{"formula": "CoLa", "sg": "R-3m, #166", "xc": "DFT-LDA", "average DOS within approximately ±0.4 eV of the Fermi level [states/eV per atom]": 1.577}
{"formula": "Mn5Si3-type Y5Si3", "case": "Sn incorporated on the Si sublattice (SnSi), 1/12 substitution", "xc": "HSE", "average DOS within approximately ±0.4 eV of the Fermi level [states/eV per atom]": 0.436}
{"formula": "Al6Cu6Ti", "sg": "C2/m, #12", "case": "neutral antisite Cu on the Al sublattice (CuAl) (site 1 of 3), 26-atom simulation cell", "xc": "GGA-PBEsol", "average DOS within approximately ±0.4 eV of the Fermi level [states/eV per atom]": 0.363}
{"formula": "Pd2Pt9Ti", "sg": "P4/mmm, #123", "case": "In incorporated on the Pd sublattice (InPd), 1/4 substitution", "xc": "DFT-LDA", "average DOS within approximately ±0.4 eV of the Fermi level [states/eV per atom]": 1.020}